First-principles data

Compound  Space group  Case  Theory  Remark  Result
Sn2HfZrO6  P4/mmm  -  r2SCAN  -  computed energy band gap 2.1 eV
orthorhombic W2TaN3  No. 71  -  r2SCAN  -  computed energy band gap 0.0 eV
SnSSe  -  sheet  r2SCAN+rVV10  doubtful: the differences between the cells may be largely numerical noise or rounding  CBM effective mass 0.34 mₑ
Mn2HgCd  Fm-3m  +2.4% uniaxial strain along [111]  LDA (VWN)  -  computed energy band gap 0.0 eV